Calculated properties

crystal; symmetry; system; theory; remark; E_form [eV]
RhNi; I41/amd; neutral Ni vacancy, 36-atom cell, Rh-rich; r²SCAN; -; 1.42
Cu3 Ga2 Y1; #65; neutral vacant gallium site, supercell size: 36 atoms, reference: pure elements; HSE; doubtful: it includes the strain energy of another functional's geometry; 1.79
N3 Zr4; #12; neutral vacant nitrogen site (site 2 of 2), zirconium-rich, 42 atoms/cell; SOGGA11; doubtful: it includes the strain energy of another functional's geometry; 0.03
Ag1 Au1 In2 Ni1; #156; neutral silver self-interstitial, supercell size: 30 atoms, reference: pure elements; r2SCAN+SOC; doubtful: it includes the strain energy of another functional's geometry; 0.69
Re1 Te2; -; neutral vacant tellurium site (site 1 of 4) in a sheet, tellurium-rich, 36 atoms/cell; GGA-PBEsol; -; 2.96
SnGe; R3m; neutral Sn vacancy (site 5 of 7), 42-atom cell, Ge-rich; LDA; doubtful: it includes the strain energy of another functional's geometry; 1.98
CsCl-type YAg; -; neutral yttrium-on-silver antisite defect, silver-rich, 32 atoms/cell; PET-MAD-S 1.6 (machine-learned potential); -; 2.57
La4Ir3Cu; Pmm2; neutral Ir vacancy (site 2 of 3), 32-atom cell, from the pure elements; GGA-PBEsol; -; 0.88
F1 Na3 Po1; #221; neutral vacant sodium site, supercell size: 40 atoms, reference: pure elements; GGA-PBEsol; -; 2.09
Ca3Pt2Ge3; P21/m; neutral Pt interstitial, 32-atom cell, from the pure elements; r²SCAN; -; 0.46
Ni2P2O7; C2/m; neutral O vacancy (site 1 of 3), 33-atom cell, from the pure elements; r2SCAN+rVV10; "not the ground state; doubtful: it includes the strain energy of another functional's geometry"; 3.82
Al1 As1 In6 P6; #160; neutral lithium at an interstitial site, supercell size: 42 atoms, reference: pure elements; SevenNet-l3i5 (machine-learned potential); -; -0.53
Ag14 Au1 Bi1; #38; neutral vacant silver site (site 5 of 7), supercell size: 32 atoms, reference: pure elements; HSE; doubtful: it includes the strain energy of another functional's geometry; 0.85
ordered WS1.5Se0.5; #44; neutral selenium-on-tungsten antisite defect (next to 4 S and 2 Se), supercell size: 24 atoms, reference: pure elements; GAM; doubtful: it includes the strain energy of another functional's geometry; 5.59
Ag1 Al1 Se4 Sn1; #74; neutral aluminum-on-silver antisite defect, supercell size: 28 atoms, reference: pure elements; GGA-PBEsol; -; -0.92
Al1 Cu1 Zr1; #187; neutral boron at an interstitial site, supercell size: 36 atoms, reference: pure elements; SOGGA; doubtful: it includes the strain energy of another functional's geometry; 0.00